First-principles data

| formula | system | theory | remark | distance from Ir to its nearest atom [Å] |
|---|---|---|---|---|
| Ir_i in amorphous Ta₃N₅ | charge state q = +3, lowest-energy site per supercell, averaged over supercells | DFT (r2SCAN) | this method missed its lab check; a learned potential made the glass | 1.96 |